DFT results

At the HISS+SOC level, the (110) face of monoclinic Ag3RbTe2 (space group C2/m) (8.7 Å slab) shows a theoretical lowest direct band-gap energy E_dir of 1.645 eV.
According to LDA, a (100) surface slab of Tl2HSBr (~12 Å thick, indexed on the ordered crystal's axes, outermost Tl replaced by Cs) has a theoretical lowest direct band-gap energy E_dir of 2.013 eV.